Calculated properties

compound  case  functional  mean distance moved by the anions relative to the cations [angstrom]  path-averaged effective charge of an anion [e]
polar Pca2₁ HfO2 with anion-site N at 3.12% and charge-compensating O vacancies at 1.56% of the O sites  (111)-oriented film under -2% in-plane biaxial strain, Hf32O61N2 cell, homogeneous polarization reversal in which the polar layers become spacers and the spacers become polar  r²SCAN+rVV10  0.573  -1.99